ωB97X-D3(BJ) gives the transition state of the gas-phase oxidative addition Ir(C2H4)Cp + CH3CH2I → Ir(C2H4)(C2H5)CpI (singlet pathway) a magnitude of ν$_{imag}$ of 448 1/cm and a net Hirshfeld charge on the first reactant moiety of -0.09 e.
LDA predicts that α-PbO2-type TiO2 with 2 P for Ti and 2 N for O in 8 formula units (lowest arrangement found, stress-free) (remark: the same calculation in r2SCAN+rVV10 missed its lab check; the rutile cell is partly reconstructed; the α-PbO2-type cell is probably only metastable; these methods wrongly put other TiO2 phases below rutile; the α-PbO2-type cell's phonons weren't tested) has an E$_{rel}$ (rutile reference) of 27.2 meV per formula unit.
HSE06 on r²SCAN geometries predicts that an In atom (with a share of the trapped electrons; neighbours O at 2.13, 2.21, 2.29 and 2.36 Å; nearest metal Zn at 2.83 Å; 1.67 Å from the defect) at an O vacancy (charge 0; the missing O was bonded to 2 In and 1 Zn; nearest metals Zn at 1.7 Å, In at 1.7 Å, In at 2.1 Å, In at 3.2 Å and In at 3.4 Å) in amorphous In-Zn-O with In:Zn = 1:1 (remark: such values missed their lab check, which had only other elements; a learned potential made the glass; the sign means little, as η is near 1) has a C_Q (e²qQ/h) of ¹¹⁵In of -189 MHz and a quadrupole asymmetry parameter η of 0.90.
transition-state theory on rev-vdW-DF2//r²SCAN+rVV10 (no better than guessing on published processes) predicts that the initial uptake of Si2Cl6 with no inhibitor on Si(100)-(2×1), with one H on each dimer atom versus amorphous Si3N4 with 4.3 NH2 and 4.3 NH per nm² (precursor at 10 Pa) (remark: this method missed its lab check on sticking probabilities; first steps on ideal surfaces, not a film's selectivity; one patch of a glass that a learned potential made; the limits are for a further step that takes 1 s or no time; the slab has a lower form; this approach missed its lab check on selectivity) has a lower-bound log10 uptake selectivity (rate on H-terminated Si over rate on Si$_3$N$_4$) at 250 °C of -14.8, a lower-bound log10 uptake selectivity (rate on H-terminated Si over rate on Si$_3$N$_4$) at 400 °C of -11.0, a lower-bound log10 uptake selectivity (rate on H-terminated Si over rate on Si$_3$N$_4$) at 550 °C of -8.6, an upper-bound log10 relative uptake rate on H-passivated Si with respect to Si$_3$N$_4$ at 250 °C of -11.7, an upper-bound log10 relative uptake rate on H-passivated Si with respect to Si$_3$N$_4$ at 400 °C of -8.6 and an upper-bound log10 relative uptake rate on H-passivated Si with respect to Si$_3$N$_4$ at 550 °C of -6.7.
B2GP-PLYP-D3(BJ)//ωB97X-D3(BJ) predicts that the gas-phase dissociative electron attachment e⁻ + In(vinyl) → In + C2H3⁻ (remark: not checked against measurements) has a thermochemical onset at 0 K of 2.02 eV.
B2GP-PLYP-D3(BJ)//ωB97X-D3(BJ) predicts that the dissociative attachment process e + CH$_2$I$_2$ → I⁻ + CH$_2$I in the gas phase (remark: not checked against measurements) has a thermochemical onset at 0 K of -0.79 eV.
HSE06 on r²SCAN geometries predicts that a Ga atom (bonded to 5 O; 3.05 Å from the defect) at an O vacancy holding one H (charge +1; as H on metal; the missing O was bonded to 3 Ga; nearest metals Ga at 1.8 Å, Ga at 2.0 Å, Ga at 2.3 Å, Ga at 3.1 Å and Ga at 3.2 Å) in am-Ga$_2$O$_3$ (remark: such values missed their lab check; a learned potential made the glass) has a ⁷¹Ga quadrupole coupling constant (C_Q) of -13.5 MHz.
detailed balance with unit sticking on RPBE//rev-vdW-DF2 gives HfI$_3$ adsorbed on the Si-terminated HfSi(210) surface (b < c < a) (remark: the same calculation in rev-vdW-DF2 missed its lab check on binding energies) a log10 k$_{des}$ (s⁻¹) at 200 °C of -11.0, a log10 k$_{des}$ (s⁻¹) at 300 °C of -6.0 and a log10 k$_{des}$ (s⁻¹) at 400 °C of -2.5.
r2SCAN predicts that a Ga atom (neighbours O at 1.81, 1.84 and 1.95 Å; nearest metal Zn at 2.95 Å; 1.67 Å from the defect) with the most spin in its sphere at an O vacancy (charge +1; the missing O was bonded to 1 In, 2 Ga and 1 Zn; nearest metals Ga at 1.7 Å, Zn at 2.0 Å, Ga at 2.3 Å, In at 2.4 Å and Ga at 3.5 Å) in amorphous 1:4:1 indium-gallium-zinc oxide (remark: a learned potential made the glass; this form is never the stable one in HSE06) has a s-orbital spin population in the atom's PAW sphere of 0.090 electrons, a p-orbital spin population in the atom's PAW sphere of 0.108 electrons and a d component of the site-projected spin magnetisation (PAW sphere) of 0.009 electrons.
r²SCAN+rVV10 gives the removal of one surface atom as RuO2F2(g) on (2×2)-O/Ru(0001) (1/4 ML O, hcp) with an additional 11.9 F nm⁻² adsorbed (1.01 nm² slab cell) (remark: not checked against measurements; a rebuilt layer, which a real surface needn't reach; an upper bound) a removal energy at the easiest site found, with any ligands taken from the surface of 6.19 eV.
rev-vdW-DF2 predicts that surface-bound AlF$_3$ on aluminum-terminated Al$_3$Ta(110) has a change in zero-point energy upon adsorption of 0.01 eV, a Bader charge on the adsorbate (net) of -0.92 e, a ΔΦ upon adsorption (1 adsorbate per 1.4 nm²) of 0.51 eV and a wavenumber of the stiffest harmonic adsorbate mode of 774 1/cm.
HSE06 on r²SCAN+rVV10 geometries gives a free-standing (001) film of 6 cation layers cut from polar orthorhombic (Pca21) HfO2 (polar axis c, at -3% biaxial strain, with 1 × (OH⁻ added on the positive face and H⁺ added on the negative face) per 25 Å² cell) (remark: not checked against measurements) a surface energy per unit area (mean of both faces, relative to the equally strained crystal and free H2O at 0 K) of 1.27 J/m², an energy relative to the bulk monoclinic (P21/c) phase without strain and free H2O at 0 K of 502.7 meV per cation and a ΔE$_{bulk}$ of the parent crystal at the same strain vs. the strain-free m-phase (P21/c) of 176.0 meV per cation.
r²SCAN+rVV10 predicts that GaMe3 adsorbed on amorphous SiO2 with 2.1 OSiMe3 and 2.1 OH per nm² (undissociated, 0.69 molecules/nm²) (remark: distant slab atoms move, so it may depend on the cell's size; one small patch, and a learned potential made the glass; the surface is metastable, as it has a lower form) has a distortion energy of the surface on adsorption of 0.18 eV, a deformation energy of the adsorbate of 0.13 eV, an interaction term of the adsorption energy, with adsorbate and surface in their deformed geometries of -1.10 eV and a nonlocal correlation contribution to the adsorption energy (dispersion) of -0.38 eV.
transition-state theory on r²SCAN+rVV10 gives the reaction Hf(NMe2)4 → Hf(NMe2)3* + NMe2* (Hf(NMe2)4 = tetrakis(dimethylamido)hafnium) at a full inhibitor layer of aniline (bound by aniline → C6H6N* + ½ H2; 2.0 per nm²) on bare Co(0001) (1.47 nm² cell, gas at 10 Pa) (remark: not checked against measurements; the inhibitors move aside, over an unknown barrier; the product can fall back, so it assumes a further step that takes 1 s; with estimated vibrations) a base-10 logarithm of the per-site net rate in s⁻¹ at 150 °C, assuming no competing reactions of -9.8, a base-10 logarithm of the per-site net rate in s⁻¹ at 250 °C, assuming no competing reactions of -11.4 and a base-10 logarithm of the per-site net rate in s⁻¹ at 350 °C, assuming no competing reactions of -12.5.
r²SCAN+SOC predicts that RhYB$_4$ in Pbam, #55 (r2SCAN-relaxed structure, c < a < b) has a G/A (ballistic) across (001) of 0.232 ×10¹⁵ S/m², a G/A (ballistic) across (100) of 0.300 ×10¹⁵ S/m², a G/A (ballistic) across (010) of 0.323 ×10¹⁵ S/m², a G/A (ballistic) across (110) of 0.313 ×10¹⁵ S/m², a G/A (ballistic) across (101) of 0.254 ×10¹⁵ S/m² and a G/A (ballistic) across (011) of 0.245 ×10¹⁵ S/m².
PBEsol on r²SCAN geometries predicts that WN in Pm-3m, #221 has a ΔH$_f$ of -0.55 eV per atom. In the lab, WN (δ, WC-type, P-6m2) shows a formation enthalpy of -24.5 kJ/mol (298 K).
transition-state theory on r²SCAN+rVV10 predicts that the reaction O-H* + HfCp2Me2 → O-Hf(C5H5)2Me* + CH4 (HfCp2Me2 = bis(cyclopentadienyl)dimethylhafnium) on OH-terminated a-MoO$_3$ (4.1 OH/nm²) as a model for molybdenum native oxide (lateral cell area 1.46 nm², under 10 Pa of gas) (remark: this method missed its lab check on sticking probabilities; an upper limit; from a constrained structure, not a true saddle; one patch of a glass that a learned potential made; with estimated vibrations) has a base-10 logarithm of the per-site net rate in s⁻¹ at 150 °C, assuming no competing reactions of -0.4, a base-10 logarithm of the per-site net rate in s⁻¹ at 250 °C, assuming no competing reactions of -0.7, a base-10 logarithm of the per-site net rate in s⁻¹ at 350 °C, assuming no competing reactions of -0.9 and a base-10 logarithm of the per-site net rate in s⁻¹ at 450 °C, assuming no competing reactions of -1.0.
rev-vdW-DF2 predicts that the reaction MoCp(CO)* → Mo(CO)* + (Cp)* on Mo(110) (remark: this method missed its lab check; close to its periodic image, so may depend on the cell's size) has an E$_{TS}$ − E$_{IS}$, with the adsorbed reactant as initial state of 0.97 eV.
r2SCAN gives a Ga atom (bonded to 4 O; 3.44 Å from the defect) at an O vacancy holding two H (charge 0; as two H on metals; the missing O was bonded to 3 In and 1 Ga; nearest metals In at 2.2 Å, In at 2.2 Å, In at 2.2 Å, Ga at 2.3 Å and In at 3.1 Å) in amorphous 4:1:1 indium-gallium-zinc oxide (remark: such values missed their lab check; a learned potential made the glass; the sign means little, as η is near 1) a ⁷¹Ga quadrupole coupling constant (C_Q) of 17.7 MHz and a quadrupole asymmetry parameter η of 0.92.
r²SCAN ΔSCF on r²SCAN+rVV10 geometries gives a surface O atom (bonded to H and 2 Al; donating an H bond to O; 2.5 Å below the adsorbate-free surface's top heavy atom) beside intact adsorbed SiH2I2 on amorphous Al2O3 with 7.2 OH per nm² (coverage 0.90 per nm²) (remark: its lab check passed, but had no case like this; one small patch, and a learned potential made the glass; the surface is metastable, as it has a lower form; partly dissociated, with a bond stretched by over 18%; a bond of the surface opens) an E$_B$(O 1s) (adsorbate-free surface E$_{vac}$ = 0, calibrated to one experimental line) of 537.95 eV, a XPS chemical shift of O 1s from the substrate component of 1.91 eV, an initial-state contribution to the O 1s core-level shift relative to the substrate peak of 1.44 eV and a final-state component of the O 1s CLS (referenced to the substrate line) of 0.47 eV.
rev-vdW-DF2 predicts that splitting of chemisorbed SiCl$_2$I into adsorbed SiClI and a chlorine adatom on Si-terminated NiSi$_2$(111) (remark: not checked against measurements) has an energy change of the surface reaction, each species adsorbed on its own of -0.02 eV.
r²SCAN+rVV10 predicts that a lone Ir adatom on Ir(111) capped with one pseudomorphic Rh monolayer (remark: the added element's arrangement is assumed) has an adatom–Rh bond length (shortest) at the lowest-barrier diffusion transition state of 2.38 Å, a vertical distance above the clean surface's outermost atom at the saddle of the minimum-barrier hop of 1.88 Å, a q$_{Bader}$ at the saddle point of the easiest hop of -0.15 e and a magnitude of the adatom's Hirshfeld spin moment at the transition state of the lowest-barrier hop of 1.56 μB.
r²SCAN+rVV10 gives single V atom on free-standing ML 1T-HfS$_2$ with a top-bottom S vacancy pair at the shortest possible separation (adsorbed state, relaxed) (remark: the spin state depends on the k-mesh) a m$_{Hirshfeld}$(V) of 3.17 μB and a total magnetic moment of 3 μB.
PBE0-D3(BJ) on r²SCAN+rVV10 geometries gives the reaction Hf-N + H2O → Hf-OH + H-N of one molecule with one Hf-N bond in Hf$_2$Si$_2$O$_5$N$_2$ in non-crystalline form (at one 2.01 Å Hf–N bond selected for a low transition-state energy, attacked Hf coordinated by 3 O and 2 N, leaving N by 4 Hf at 96°, 103° and 151° to that bond) (remark: a learned potential made the glass; the attacked bond doesn't fully break) a calculated E$_g$ (Γ point, TS) of 4.77 eV and a calculated cell bandgap at the Γ point after the reaction of 4.85 eV.
BEEF-vdW on rescaled rev-vdW-DF2 geometries gives atomic O on the Al-terminated θ-CuAl2(001) surface (1.4 × 10¹⁴ O atoms/cm², lowest-energy position) (remark: the same calculation in rev-vdW-DF2 missed its lab check on pure metals) a formation energy of adsorbed O from H$_2$O(g) with H$_2$(g) as by-product (negative means exothermic) of -2.02 eV.
ωB97M-V/SMD//B3LYP-D4 gives the aqueous cleavage of the Si-O bond of Si(CH3)3-OSiH3 (a cluster model of a low-k organosilicate) by water (helped by NH4⁺) (explicit solvation by 3 extra waters, 1 molar etchant, direct channel, not via an adduct) (remark: this method missed its lab check) an electronic energy of the reactant complex relative to the isolated reactants of -31.5 kJ/mol, an electronic energy of the transition state relative to the separated reactants (Si-O forms, Si-O breaks and H transfer) of 66.5 kJ/mol and a product complex (PC) electronic energy relative to infinitely separated reactants of -20.9 kJ/mol.
ωB97X-D3(BJ) gives gaseous Br2 (name: bromine) a Br–Br interatomic distance of 2.273 Å.
r²SCAN ΔSCF on HSE06 geometries predicts that a Si atom (bonded to 3 O at 1.61 to 1.66 Å and 1 Si at 2.55 Å; 1.4 Å from the defect's centre; 2.8 Å into the amorphous SiO2 from the interface) at an O vacancy (charge 0; 3.8 Å into the amorphous SiO2 from the interface) in a stack of Si(111)–SiO$_2$ interface (remark: atoms' shifts narrowly missed their lab check; one small model of the interface; the frozen core made Si's shifts 12% too large in test molecules; includes this model's interface dipole) has a Si 2p core-level shift relative to the mean binding energy inside defect-free Si of 3.20 eV.
DD-PBE0 gives amorphous InGaZnO$_4$ containing one interstitial O$_2$ molecule (sites beside voids, averaged) (remark: a learned potential made the glass; not checked against measurements, and a related check on crystals missed) a (−2/0) thermodynamic transition level below the conduction band edge of 1.00 eV, a (−1/0) thermodynamic transition level below the conduction band edge of 1.18 eV and a (−2/−1) thermodynamic transition level below the conduction band edge of 0.81 eV.
PBEsol gives rutile TiO$_2$ with 2 Ti replaced by Sr and 2 oxygen vacancies in a supercell of 8 formula units (lowest-energy configuration found, relaxed to zero stress, space group P1, ideal rutile axes with a ≤ b, single domain at 0 K and constant strain) (remark: the same calculation in r2SCAN+rVV10 missed its lab check; the rutile cell is probably only metastable; the rutile cell is partly reconstructed; functionals give different forms of the rutile cell; undoped rutile TiO2 comes out much too soft) an isotropic average of the static dielectric tensor of 20.3, a static dielectric tensor component ε$_{aa}$ of 18.4, a static dielectric constant along b of 18.7 and a static dielectric constant along c of 23.7.
r2SCAN gives an In atom (bonded to 6 O; to 5 O without the defect; 3.03 Å from the defect) at interstitial H (charge -1; as a hydroxyl; nearest metals In at 2.4 Å, In at 2.6 Å, In at 2.6 Å, Ga at 2.7 Å and In at 3.0 Å) in amorphous 5:1:3 indium-gallium-zinc oxide (remark: not checked against measurements; a learned potential made the glass; the structure isn't a minimum in HSE06; it may ionize in a larger cell; metals trap two of the electrons, and in HSE06 such forms are almost never as stable as charge +1; without the cell's charged background, about 0.2 eV higher per unit of positive charge; with the core hole its sign may differ) an initial-state contribution to the In 1s binding energy shift from the average over In atoms in the defect-free film of 0.08 eV and an initial-state chemical shift of the In 1s XPS binding energy from the same atom's defect-free value of -0.07 eV.
scalar-relativistic Hartree-Fock gives the Li–Ir pair (neutral atoms, isolated) (lowest-lying state found, measured from the free-atom dissociation limit) (remark: not checked against measurements) a pair potential V(r) at r = 0.4 Å of 719.9 eV, a pair potential V(r) at r = 0.45 Å of 515.3 eV, a pair potential V(r) at r = 0.5 Å of 375.7 eV and a pair potential V(r) at r = 0.6 Å of 210.3 eV.